crystal; space group; system; theory; remark; result
CoGe2Hf; P4/nmm, no. 129; (110)-plane biaxial strain: +4.5%, cell clamped out of plane; PET-OMat-S (machine-learned potential); -; "total energy per atom referenced to zero strain 54.98 meV/atom; ⟨σ∥⟩ (tension positive) 11.00 GPa"
Pb5SSe3Te; I4mm, no. 107; -2.25% [001] uniaxial strain, lateral dimensions fixed; LDA; -; "total energy per atom referenced to zero strain 6.301 meV/atom; uniaxial stress σ (positive in tension) -3.451 GPa"
Pd2Ta3; I4/mmm, no. 139; (001) plane strained biaxially by +2%; HSE06; doubtful; total energy per atom referenced to zero strain 12.29 meV/atom
GaN2Sc; R-3m, no. 166; uniaxial [0001] strain of -1%; PET-OMat-S+D3(BJ) (machine-learned potential); -; "total energy per atom referenced to zero strain 1.104 meV/atom; uniaxial stress σ (positive in tension) -3.461 GPa"